Computed values

We ran optB86b-vdW on r²SCAN geometries on La solute in HfB₂ (P6/mmm) (Δμ_i ≤ 0 and vacancy E_f ≥ 0 as the only bounds on the rich limits, no limits from other compounds) (remark: the same calculation in r2SCAN missed its lab check; may not be converged with the cell's size; this route is in doubt) and found that its equilibrium activation energy of diffusion by Hf vacancies, from its most stable site (Hf-rich) is 10.99 eV and its equilibrium activation energy of diffusion by Hf vacancies, from its most stable site (B-rich) is 7.87 eV.
We ran r2SCAN on V solute in HfN (Fm3̄m) (Δμ_i ≤ 0 and vacancy E_f ≥ 0 as the only bounds on the rich limits, no limits from other compounds) (remark: this method missed its lab check) and found that its equilibrium activation energy of diffusion by Hf vacancies, from its most stable site (Hf-rich) is 4.89 eV and its equilibrium activation energy of diffusion by Hf vacancies, from its most stable site (N-rich) is 4.01 eV.